Simulation summary

[PBE] cubic aluminum phosphide: incompressibility = 83 GPa [experiment: bulk modulus = 95 GPa]